DFT results

Within phonons alone in PBEsol, at 300 K, MgZr2N3 (space group I4/mmm, no. 139) is found to have a 300 K mean free path of conduction electrons of 8.5 nm.
Within HSE06, Pr3Al5O12 garnet (remark: 4f levels left out) is found to have a calculated minimum direct energy gap of 5.27 eV.